Calculated properties

DFT-HSE06 run on ZnS (zinc monosulfide) (P3m1) finished: theoretical energy gap = 3.4 eV [experiment: ZnS (cubic, F-43m): band gap = 3.8 eV (single crystal)]
DFT (LDA) run on W3Zn3O8 (R-3m) finished: electronic DOS in a window of about ±0.4 eV centered on the Fermi energy = 0.283 states/eV per atom
DFT-HSE06 run on Nb3MnSi2Sn2 (P-6m2) finished: electronic DOS in a window of about ±0.4 eV centered on the Fermi energy = 0.322 states/eV per atom, spin polarization near the Fermi level = -1.16 %, largest local magnetic moment (spin contribution) = 3.634 μ_B
DFT-PBEsol run on V2AgO6 (P-1) finished: a-axis lattice constant = 3.614 angstrom, lattice constant b = 5.111 angstrom, unit-cell parameter c = 6.910 angstrom, mass density = 4.252 g/cm³, average nearest-neighbor distance = 1.758 angstrom, shortest O nearest-neighbour distance = 1.663 angstrom
DFT-PBEsol run on CrFeNi6 (P4/mmm) finished: electronic DOS in a window of about ±0.2 eV centered on the Fermi energy = 1.011 states/eV per atom, spin polarization near the Fermi level = 15.96 %, largest local magnetic moment (spin contribution) = 2.914 μ_B
DFT (LDA) run on In5C3N (P63mc) finished: mean atomic volume = 16 Å3/atom
r2SCAN+D3(BJ) run on VReSe3Te (Pm), (001) in-plane biaxial strain of -1% finished: electronic DOS in a window of about ±0.2 eV centered on the Fermi energy = 0.306 states/eV per atom, elastic strain energy = 2.368 meV/atom, average in-plane stress (tensile positive) = -1.870 GPa
DFT-HSE06 run on Mn3Si (P63/mmc), spins 120° order finished: net magnetization = 0.0 μB/atom
DFT-HSE06 run on Cu5Al6 (Immm) finished: mean atomic volume = 14 Å3/atom
DFT-r2SCAN run on Sn2Pb2SSeTe2 (R3m) (remark: doubtful: it includes the strain energy of another functional's geometry) finished: enthalpy of formation = -0.4 eV per atom
r2SCAN+rVV10 run on C18H19Br2FeN6O3S2 (Cc) (remark: without LO-TO splitting) finished: highest-frequency Γ mode without LO–TO splitting = 3658 cm^-1
r2SCAN+D3(BJ) run on Ba2N (R-3m) finished: mass density = 4.600 g/cm³, average nearest-neighbor distance = 2.741 angstrom, a-axis lattice constant = 3.985 angstrom, unit-cell parameter c = 22.73 angstrom, mean distance between the barium site and the 3 closest atoms = 2.741 angstrom [experiment: a = 4.029, c = 22.425 Å (293 K)]